Simulation summary

VZrTi$_2$Ge$_2$ (P$\bar{4}$m2), -1.5% biaxial strain in the (001) plane; SG4; V/N 16.0 Å^3/atom
Ac$_4$N$_2$SeO$_2$ (C2/m); MACE-MPA-0 (machine-learned potential); V/N 26.2 Å^3/atom